DFT results

Formula & Symmetry & Method & Bulk modulus [GPa] \\
\hline
La$_2$TiVN$_5$ & Cmc2$_1$ & DFT-r2SCAN & 142 \\
Rb3OI & P63/mmc & r²SCAN+rVV10 & 17 \\
Sc$_4$MgRh$_2$Cu & R$\bar{3}$m & DFT-r2SCAN & 104 \\
BaYMg4 & F-43m & DFT-r2SCAN & 32 \\
YbAgBi & P6$_3$mc & r²SCAN+rVV10 & 57 \\
Ti$_5$Sn$_3$ & P6$_3$/mcm & DFT-r2SCAN & 114 \\
Ca$_2$YTaN$_4$ & P2/m & DFT-r2SCAN & 168 \\
langasite-type Sr$_3$Ga$_3$TaSi$_2$O$_{14}$ & - & DFT-r2SCAN & 106 \\
Nb$_4$Al$_2$C & Fd$\bar{3}$m & DFT-r2SCAN & 196 \\
Y$_2$GaSi$_2$ & P4/mbm & DFT-r2SCAN & 78 \\
ScNi$_2$B$_2$C & I4/mmm & DFT-r2SCAN & 211 \\
Rb$_3$Au$_3$Cl$_8$ & C2/c & r²SCAN+rVV10 & 20 \\